Relaxed structures from a DFT study of these cases:
- a Si dangling bond (backed by two O and one Si) with As in place of the Si near the interface of SiO2 on Si0.75Ge0.25(110) strained to Si
- a Si dangling bond (backed by two O and one Si) near the interface of SiO2 on Si0.75Ge0.25(110) strained to Si

They can include metastable forms and reference structures, such as a clean host or a free molecule. Learned potentials proposed many of the starting structures, and made any amorphous part.

A periodic cell (AsGe24H5O73Si127, charge +1, net moment 1 μB), relaxed in r2SCAN:
230
Lattice="10.8886 0 0 0 11.5491 0 -0.1192 0.8476 31.2664" pbc="T T T"
Si 1.512 4.098 0.538
Si 1.496 0.326 0.61
Si 7.938 2.159 0.625
Si 7.971 6.08 0.626
Si 1.467 7.902 0.646
Si 2.868 6.037 0.674
Si 2.73 9.883 0.697
Si 6.632 0.217 0.846
Si 2.906 2.204 0.765
Si 6.687 4.137 0.83
Si 6.713 8.04 0.837
Si 8.079 9.938 0.798
Si 0.01 0.302 2.501
Si 9.497 2.204 2.451
Si 0.024 4.119 2.45
Si 9.498 6.027 2.462
Ge 0.02 7.95 2.568
Si 9.541 9.927 2.617
Si 4.031 6.051 2.71
Si 3.987 9.908 2.689
Si 5.351 0.246 2.78
Si 4.047 2.185 2.785
Ge 5.41 4.121 2.806
Ge 5.401 7.994 2.793
Si 1.238 0.274 4.539
Si 8.164 2.191 4.459
Si 1.284 4.163 4.484
Si 8.205 6.041 4.49
Si 6.784 0.292 4.616
Ge 2.618 2.196 4.645
Si 2.672 6.045 4.601
Si 1.298 7.947 4.608
Ge 2.649 9.898 4.636
Ge 8.19 9.901 4.599
Si 6.856 4.132 4.66
Si 6.824 7.95 4.673
Si 10.855 0.24 6.51
Ge 9.464 2.174 6.478
Ge -0.016 4.145 6.493
Si 4.077 6.046 6.507
Si 9.495 6.092 6.466
Si 5.46 0.254 6.561
Ge 4.073 2.211 6.594
Si 5.471 4.141 6.558
Si -0.022 7.976 6.553
Si 5.437 7.968 6.574
Si 4.078 9.902 6.567
Si 9.509 9.893 6.582
Ge 8.128 6.057 8.427
Ge 1.339 0.273 8.478
Si 6.787 0.269 8.494
Si 2.704 2.216 8.538
Si 8.129 2.185 8.471
Si 1.33 4.112 8.484
Si 6.772 4.106 8.498
Ge 2.719 6.047 8.478
Si 1.332 8 8.487
Si 6.746 8.01 8.531
Si 2.738 9.871 8.507
Si 8.149 9.894 8.504
Si 9.485 2.19 10.401
Si -0.011 4.081 10.417
Si 4.072 6.089 10.439
Ge 9.538 6.065 10.41
Si 0.018 8.015 10.446
Si 9.509 9.903 10.427
Si 4.008 2.205 10.477
Ge 5.419 4.12 10.469
Si 5.431 7.983 10.487
Si 4.028 9.868 10.48
Si -0.033 11.816 10.451
Ge 5.408 11.81 10.454
Si 8.134 2.19 12.334
Si 2.68 2.184 12.411
Si 1.315 4.104 12.363
Si 6.778 4.098 12.43
Ge 2.678 6.06 12.364
Ge 8.136 6.05 12.398
Si 1.304 8.021 12.427
Si 6.741 7.996 12.447
Si 2.705 9.897 12.433
Ge 8.163 9.897 12.402
Si 1.337 11.81 12.378
Si 6.771 11.839 12.414
Si 4.052 2.173 14.325
Ge 9.511 2.222 14.273
Si 0.008 4.149 14.312
Ge 4.096 6.066 14.345
Si 9.524 6.064 14.328
Si 5.418 11.822 14.338
Si 5.425 4.069 14.353
Si -0.029 7.978 14.38
Si 5.424 8.029 14.407
Si 4.027 9.92 14.404
Si 9.482 9.868 14.396
Ge 0.014 11.782 14.373
Si 1.453 4.098 16.172
Ge 8.073 6.053 16.218
Si 2.778 2.165 16.287
Ge 8.195 2.194 16.294
Si 6.725 4.096 16.301
Si 2.728 6.031 16.279
Si 8.072 9.901 16.279
Si 6.752 11.827 16.269
Ge 1.308 7.972 16.396
Si 6.684 8.016 16.404
Si 2.713 9.922 16.394
Si 1.351 11.848 16.363
Si 0.186 4.191 18.093
Si 9.516 5.94 18.076
Si 4.109 2.176 18.245
Si 9.662 2.322 18.206
Si 4.01 6.005 18.235
Si 9.406 9.957 18.19
Si 5.455 11.795 18.231
Si 5.422 4.117 18.28
Si 10.671 7.966 18.296
Si -0.043 11.798 18.29
Si 5.287 7.945 18.385
Si 4.002 9.973 18.4
H 3.173 2.146 19.409
O 8.611 2.757 19.4
O 8.596 5.51 19.38
O 1.038 4.346 19.506
O 6.465 11.733 19.53
O 6.378 4.12 19.628
O 3.034 6.058 19.556
O 8.539 10.081 19.593
O 0.823 11.531 19.661
O 6.111 7.68 19.805
O 3.116 10.268 19.763
Si 7.959 4.133 19.965
Si 1.892 5.358 20.457
Si 7.436 10.862 20.483
Si 1.772 10.622 20.617
As -0.03 7.927 20.75
O 0.97 6.502 21.126
O 1.133 9.218 21.096
Si 6.112 8.197 21.337
O 6.64 9.728 21.316
O 8.284 4.132 21.519
O 8.103 11.898 21.523
O 2.558 4.509 21.646
O 4.63 8.218 22.001
O 1.995 11.479 21.956
O 7.001 7.222 22.297
O 3.145 2.111 22.597
O 4.994 4.001 22.587
Si 3.398 3.702 22.738
Si 7.731 0.847 23.019
O 6.643 2.031 23.018
Si 8.754 4.613 22.969
O 9.205 6.179 23.016
Si 2.124 0.993 23.166
O 10.005 3.737 23.463
Si 8.113 7.288 23.492
O 0.75 1.71 23.639
Si 6.116 3.429 23.621
Si 4.451 8.345 23.61
O 8.428 8.882 23.664
O 9.074 1.286 23.772
O 7.043 11.182 23.799
O 7.404 4.386 23.856
O 3.209 9.284 23.986
Si 10.25 2.303 24.181
O 4.137 6.87 24.221
O 5.829 8.939 24.24
O 2.962 4.076 24.264
Si 7.237 9.724 24.419
O 2.713 11.786 24.476
H 0.369 9.238 24.835
O 0.793 10.098 24.83
Si 2.393 10.275 24.976
O 5.362 3.28 25.058
O 7.837 6.861 25.052
Si 3.912 3.812 25.56
O 10.153 2.544 25.79
Si 3.626 6.706 25.754
O 2.022 6.968 25.853
O 7.591 9.925 25.985
O 10.304 7.171 26.12
O 9.093 4.894 26.336
O 4.018 5.242 26.323
Si 8.827 6.488 26.282
H 6.68 0.718 26.494
O 3.264 2.697 26.518
O 2.864 10.023 26.513
O 4.387 7.854 26.589
Si 0.82 7.044 26.926
Si 9.48 3.447 26.95
Si 6.769 10.9 27.004
O 5.306 10.289 27.209
Si 4.073 9.28 27.287
O 8.14 2.809 27.615
O 8.154 7.048 27.638
O 1.382 1.315 27.791
Si 2.657 2.291 27.943
O 0.885 5.768 27.891
O 1.021 8.314 27.893
O 10.483 3.59 28.219
O 7.481 10.891 28.459
O 9.871 12.04 28.549
O 2.184 3.635 28.725
O 9.688 9.437 28.717
O 3.746 1.494 28.844
Si 0.801 4.469 28.821
O 3.849 8.886 28.85
O 7.394 4.961 28.936
Si 7.467 3.361 28.981
Si 7.438 6.56 28.991
Si 0.545 12.134 28.958
O 5.944 2.846 29.077
O 5.931 7.154 29.085
Si 0.364 9.191 29.058
O 1.117 10.626 29.141
Si 8.94 10.824 29.093
Si 4.769 7.993 29.844
Si 4.811 2.07 29.91
O 8.319 2.913 30.304
O 8.326 6.995 30.294
O 0.664 1.343 30.391
O 0.554 4.872 30.373
O 0.484 8.516 30.524
O 3.792 6.98 30.656
O 8.875 10.919 30.705
O 5.521 0.906 30.783
H 3.565 10.751 30.833
O 4.014 3.056 30.92
O 5.51 9.005 30.866
H 5.586 5.029 30.988

A periodic cell (AsGe24H5O73Si127, charge +2), relaxed in r2SCAN:
230
Lattice="10.8886 0 0 0 11.5491 0 -0.1192 0.8476 31.2664" pbc="T T T"
Si 1.51 4.096 0.528
Si 1.497 0.325 0.598
Si 7.94 2.156 0.616
Si 7.973 6.079 0.619
Si 1.467 7.901 0.637
Si 2.871 6.032 0.666
Si 2.733 9.88 0.687
Si 6.628 0.217 0.839
Si 2.909 2.202 0.756
Si 6.688 4.136 0.822
Si 6.711 8.042 0.83
Si 8.082 9.938 0.789
Si 9.497 2.204 2.443
Si 0.027 4.114 2.442
Si 0.014 0.297 2.494
Si 9.497 6.027 2.458
Ge 0.023 7.946 2.562
Si 9.541 9.927 2.611
Si 4.032 6.052 2.704
Si 3.984 9.909 2.682
Si 5.351 0.241 2.776
Si 4.045 2.186 2.779
Ge 5.415 4.115 2.8
Ge 5.405 7.99 2.79
Si 8.166 2.185 4.45
Si 1.237 0.274 4.532
Si 1.283 4.164 4.476
Si 8.208 6.036 4.484
Si 6.782 0.291 4.612
Ge 2.621 2.19 4.643
Si 2.676 6.04 4.595
Si 1.296 7.947 4.603
Ge 2.654 9.89 4.634
Ge 8.193 9.896 4.594
Si 6.855 4.133 4.658
Si 6.823 7.951 4.672
Si 10.858 0.231 6.506
Ge 9.463 2.174 6.471
Ge -0.013 4.137 6.487
Si 4.075 6.045 6.505
Si 9.494 6.091 6.462
Si 5.463 0.248 6.559
Ge 4.072 2.21 6.591
Si 5.473 4.136 6.555
Si -0.019 7.968 6.55
Si 5.439 7.961 6.575
Si 4.077 9.902 6.567
Si 9.508 9.891 6.58
Ge 8.132 6.049 8.424
Ge 1.335 0.273 8.477
Si 6.785 0.268 8.493
Si 2.707 2.209 8.537
Si 8.133 2.178 8.468
Si 1.328 4.111 8.482
Si 6.771 4.104 8.496
Ge 2.721 6.041 8.476
Si 1.329 7.999 8.489
Si 6.746 8.01 8.532
Si 2.738 9.865 8.508
Si 8.152 9.888 8.505
Si 9.483 2.189 10.401
Si -0.009 4.074 10.416
Si 4.07 6.088 10.44
Ge 9.536 6.064 10.412
Si 0.019 8.008 10.449
Si 9.505 9.903 10.431
Si 4.007 2.205 10.479
Ge 5.423 4.113 10.468
Si 5.433 7.977 10.489
Si 4.024 9.869 10.483
Si -0.031 11.81 10.454
Ge 5.411 11.803 10.455
Si 8.135 2.185 12.335
Si 2.683 2.178 12.415
Si 1.313 4.104 12.364
Si 6.775 4.098 12.433
Ge 8.135 6.046 12.398
Ge 2.68 6.054 12.366
Si 1.302 8.02 12.432
Si 2.706 9.892 12.44
Ge 8.163 9.892 12.407
Si 1.334 11.81 12.383
Si 6.768 11.841 12.419
Si 6.738 7.997 12.452
Si 4.049 2.173 14.332
Ge 9.507 2.224 14.276
Si 0.009 4.146 14.314
Si 9.52 6.066 14.332
Si 5.418 11.817 14.344
Si 5.425 4.065 14.357
Ge 4.093 6.067 14.35
Si -0.028 7.974 14.383
Si 5.426 8.024 14.412
Si 4.025 9.919 14.412
Si 9.48 9.87 14.404
Ge 0.014 11.78 14.38
Si 1.449 4.101 16.176
Ge 8.07 6.05 16.219
Si 2.778 2.165 16.296
Ge 8.194 2.192 16.299
Si 6.72 4.097 16.306
Si 2.726 6.03 16.282
Si 8.072 9.897 16.285
Si 6.75 11.829 16.274
Ge 1.303 7.975 16.404
Si 6.68 8.017 16.411
Si 2.712 9.922 16.4
Si 1.348 11.851 16.37
Si 0.184 4.192 18.1
Si 9.513 5.943 18.08
Si 9.658 2.324 18.215
Si 4.005 6.008 18.241
Si 9.404 9.958 18.2
Si 5.457 11.796 18.238
Si 4.106 2.177 18.255
Si 5.418 4.119 18.29
Si 10.668 7.966 18.301
Si -0.045 11.798 18.299
Si 5.285 7.947 18.394
Si 4 9.976 18.408
H 3.167 2.142 19.416
O 8.601 2.762 19.397
O 8.591 5.514 19.379
O 1.036 4.35 19.509
O 6.472 11.736 19.527
O 6.375 4.129 19.634
O 3.025 6.065 19.555
O 8.536 10.077 19.598
O 0.821 11.53 19.665
O 6.111 7.684 19.808
O 3.115 10.275 19.766
Si 7.956 4.139 19.973
Si 1.891 5.36 20.465
Si 7.435 10.864 20.491
Si 1.773 10.626 20.626
As -0.028 7.93 20.765
O 0.966 6.503 21.13
O 1.14 9.215 21.095
Si 6.108 8.2 21.343
O 6.632 9.732 21.315
O 8.293 4.136 21.521
O 8.106 11.9 21.523
O 2.563 4.51 21.645
O 4.624 8.22 22
O 1.995 11.484 21.961
O 7 7.225 22.297
O 3.152 2.113 22.595
O 4.999 4.005 22.586
Si 3.405 3.704 22.74
Si 7.736 0.853 23.022
O 6.649 2.037 23.016
Si 8.759 4.619 22.974
O 9.206 6.187 23.015
Si 2.131 0.999 23.171
O 10.011 3.745 23.466
Si 8.111 7.292 23.494
O 0.758 1.72 23.639
Si 6.121 3.433 23.622
Si 4.446 8.348 23.61
O 8.425 8.886 23.664
O 9.082 1.291 23.766
O 7.048 11.188 23.802
O 7.409 4.391 23.857
O 3.201 9.284 23.985
Si 10.256 2.308 24.18
O 4.14 6.872 24.221
O 5.825 8.948 24.234
O 2.966 4.078 24.264
Si 7.234 9.729 24.42
O 2.719 11.789 24.479
H 0.361 9.251 24.83
O 0.789 10.109 24.829
Si 2.39 10.279 24.975
O 5.366 3.283 25.058
O 7.835 6.863 25.052
Si 3.917 3.816 25.56
O 10.158 2.544 25.789
Si 3.63 6.707 25.754
O 2.025 6.969 25.852
O 7.582 9.925 25.988
O 10.306 7.173 26.115
O 9.093 4.895 26.335
O 4.022 5.245 26.325
Si 8.829 6.489 26.278
H 6.677 0.722 26.497
O 3.268 2.7 26.518
O 2.858 10.023 26.513
O 4.39 7.857 26.589
Si 9.482 3.448 26.945
Si 0.821 7.043 26.92
Si 6.763 10.903 27.005
O 5.299 10.296 27.218
Si 4.069 9.283 27.285
O 8.14 2.811 27.61
O 8.158 7.048 27.637
O 1.384 1.313 27.787
Si 2.657 2.29 27.938
O 0.887 5.767 27.887
O 1.019 8.312 27.892
O 10.481 3.588 28.218
O 7.476 10.892 28.461
O 9.871 12.039 28.542
O 2.182 3.63 28.729
O 9.685 9.435 28.721
O 3.744 1.493 28.845
Si 0.801 4.468 28.814
O 3.845 8.885 28.85
O 7.397 4.961 28.947
Si 0.545 12.131 28.949
Si 7.47 3.361 28.975
Si 7.44 6.561 28.985
O 5.948 2.845 29.078
O 5.933 7.154 29.086
Si 0.362 9.189 29.053
O 1.115 10.624 29.146
Si 8.938 10.825 29.086
Si 4.767 7.992 29.835
Si 4.813 2.068 29.903
O 8.322 2.91 30.301
O 8.326 7.001 30.293
O 0.661 1.341 30.386
O 0.552 4.871 30.369
O 0.484 8.51 30.522
O 3.794 6.976 30.653
O 8.877 10.928 30.701
O 5.519 0.903 30.782
H 3.574 10.753 30.828
O 4.022 3.056 30.921
O 5.504 9.001 30.868
H 5.581 5.025 30.985

A periodic cell (AsGe24H5O73Si127), relaxed in HSE06:
230
Lattice="10.8886 0 0 0 11.5491 0 -0.1192 0.8476 31.2664" pbc="T T T"
Si 1.498 0.324 0.641
Si 1.511 4.097 0.554
Si 7.965 6.083 0.639
Si 7.934 2.169 0.652
Si 2.862 6.042 0.683
Si 1.466 7.905 0.666
Si 2.728 9.884 0.728
Si 2.902 2.206 0.788
Si 6.708 8.038 0.85
Si 8.064 9.942 0.81
Si 6.628 0.225 0.864
Si 6.684 4.14 0.851
Si 0.001 0.307 2.517
Si 9.495 2.206 2.469
Si 0.017 4.125 2.46
Si 9.492 6.026 2.471
Ge 0.012 7.954 2.58
Si 9.537 9.93 2.621
Si 4.025 6.05 2.718
Si 3.989 9.909 2.711
Si 5.347 0.251 2.794
Si 4.049 2.185 2.799
Ge 5.404 4.128 2.825
Ge 5.392 7.997 2.804
Si 1.233 0.272 4.55
Si 8.159 2.196 4.472
Si 1.282 4.165 4.491
Si 8.201 6.046 4.499
Si 6.784 0.293 4.624
Si 2.665 6.05 4.607
Si 1.297 7.945 4.619
Ge 2.641 9.905 4.649
Ge 8.184 9.906 4.605
Ge 2.609 2.202 4.651
Si 6.859 4.133 4.671
Si 6.825 7.946 4.678
Si 10.848 0.245 6.515
Ge 9.464 2.17 6.484
Ge -0.022 4.153 6.497
Si 4.08 6.044 6.504
Si 9.495 6.092 6.468
Si 5.457 0.258 6.564
Ge 4.075 2.21 6.595
Si 5.469 4.147 6.561
Si 5.432 7.972 6.574
Si 10.86 7.982 6.556
Si 4.083 9.9 6.57
Si 9.51 9.89 6.583
Ge 8.12 6.064 8.424
Ge 1.344 0.267 8.474
Si 6.79 0.266 8.491
Si 2.7 2.222 8.535
Si 8.122 2.19 8.47
Si 1.333 4.107 8.482
Si 6.772 4.102 8.496
Ge 2.716 6.052 8.473
Si 1.336 7.998 8.48
Si 6.745 8.009 8.526
Si 2.738 9.873 8.504
Si 8.143 9.899 8.498
Si 9.486 2.187 10.392
Si -0.014 4.084 10.408
Si 4.075 6.088 10.429
Ge 9.544 6.063 10.398
Si 0.017 8.023 10.434
Si 9.511 9.901 10.412
Si -0.038 11.82 10.438
Ge 5.402 11.814 10.445
Si 4.008 2.202 10.468
Ge 5.413 4.125 10.461
Si 5.428 7.988 10.48
Si 4.032 9.861 10.471
Si 8.132 2.192 12.318
Si 1.317 4.1 12.348
Ge 2.672 6.067 12.35
Si 2.675 2.186 12.394
Si 6.782 4.093 12.413
Ge 8.135 6.054 12.385
Si 1.304 8.024 12.411
Si 6.743 7.993 12.435
Si 2.704 9.901 12.417
Ge 8.162 9.899 12.387
Si 1.341 11.805 12.357
Si 6.775 11.836 12.4
Ge 9.519 2.219 14.25
Si 4.055 2.17 14.299
Si 5.423 4.07 14.326
Si 0.011 4.154 14.294
Ge 4.1 6.066 14.326
Si 9.532 6.064 14.308
Ge 0.015 11.781 14.348
Si 5.417 11.825 14.317
Si -0.029 7.981 14.362
Si 5.424 8.036 14.391
Si 4.03 9.921 14.384
Si 9.484 9.863 14.378
Si 1.462 4.097 16.147
Ge 8.071 6.058 16.191
Si 6.753 11.826 16.247
Si 2.782 2.167 16.258
Ge 8.196 2.196 16.268
Si 6.732 4.093 16.263
Si 2.732 6.033 16.262
Si 8.071 9.905 16.258
Si 1.358 11.848 16.333
Ge 1.311 7.971 16.374
Si 6.683 8.02 16.387
Si 2.714 9.925 16.371
Si 9.517 5.936 18.044
Si 0.193 4.196 18.062
Si 4.119 2.178 18.207
Si 9.672 2.326 18.172
Si 5.438 4.112 18.235
Si 4.024 5.994 18.209
Si 9.407 9.969 18.164
Si 5.455 11.794 18.204
Si 10.66 7.97 18.267
Si -0.035 11.806 18.253
Si 5.28 7.948 18.366
Si 3.998 9.978 18.375
H 3.192 2.163 19.376
O 8.641 2.754 19.384
O 8.611 5.5 19.356
O 1.039 4.351 19.479
O 3.07 6.015 19.545
O 6.449 11.724 19.515
O 6.397 4.105 19.581
O 8.547 10.111 19.57
O 0.831 11.554 19.626
O 3.118 10.288 19.742
O 6.094 7.687 19.795
Si 7.972 4.125 19.93
Si 1.897 5.354 20.427
Si 7.433 10.867 20.459
Si 1.765 10.635 20.58
As -0.026 7.928 20.704
O 1.119 9.233 21.036
O 0.993 6.522 21.07
Si 6.115 8.2 21.323
O 6.657 9.722 21.295
O 8.273 4.128 21.489
O 8.081 11.904 21.511
O 2.526 4.51 21.642
O 1.961 11.476 21.937
O 4.642 8.229 22.002
O 7 7.228 22.289
O 3.091 2.108 22.579
O 4.959 3.972 22.569
Si 3.363 3.692 22.724
Si 8.725 4.602 22.942
Si 7.707 0.835 23.008
O 6.618 2.016 23.02
O 9.186 6.163 23.002
Si 2.082 0.985 23.147
O 9.961 3.718 23.454
Si 8.109 7.279 23.485
O 0.708 1.694 23.633
Si 6.087 3.418 23.601
Si 4.458 8.348 23.606
O 8.431 8.869 23.659
O 9.041 1.27 23.777
O 7.366 4.386 23.816
O 7.026 11.161 23.778
O 3.232 9.304 23.98
Si 10.213 2.292 24.179
O 4.112 6.881 24.215
O 5.841 8.916 24.244
O 2.943 4.065 24.252
Si 7.242 9.713 24.409
O 2.684 11.789 24.457
H 0.407 9.198 24.809
O 0.808 10.066 24.834
O 5.342 3.28 25.041
O 7.846 6.853 25.046
Si 2.403 10.278 24.969
Si 3.894 3.81 25.547
Si 3.608 6.709 25.747
O 10.122 2.542 25.785
O 2.006 6.968 25.862
O 7.606 9.933 25.965
O 10.296 7.157 26.141
O 9.073 4.888 26.34
O 4.003 5.242 26.298
Si 8.817 6.481 26.291
O 3.254 2.701 26.512
O 2.889 10.036 26.501
H 6.675 12.263 26.476
O 4.373 7.849 26.583
Si 0.812 7.047 26.944
Si 9.472 3.448 26.958
Si 6.783 10.899 26.989
O 5.329 10.27 27.195
Si 4.086 9.278 27.282
O 8.145 2.812 27.645
O 8.136 7.041 27.64
O 1.393 1.317 27.816
Si 2.663 2.299 27.947
O 0.892 5.782 27.915
O 1.012 8.323 27.898
O 10.496 3.604 28.203
O 7.503 10.9 28.433
O 9.887 12.041 28.574
O 2.189 3.646 28.713
O 9.696 9.445 28.732
O 3.766 1.516 28.837
Si 0.807 4.474 28.829
O 3.868 8.889 28.842
O 7.392 4.963 28.942
Si 7.471 3.368 29.01
Si 7.43 6.56 29.003
Si 0.559 12.133 28.983
O 5.95 2.857 29.103
O 5.923 7.149 29.092
Si 0.369 9.197 29.073
O 1.128 10.625 29.146
Si 8.945 10.83 29.103
Si 4.81 2.084 29.928
Si 4.768 7.994 29.853
O 8.32 2.931 30.331
O 8.315 6.992 30.302
O 0.68 1.333 30.413
O 0.565 4.86 30.38
O 0.493 8.528 30.535
O 3.78 6.994 30.659
O 8.844 10.918 30.706
O 5.516 0.924 30.801
O 3.994 3.06 30.925
O 5.515 9.001 30.869
H 3.56 10.751 30.861
H 5.585 5.03 31.006
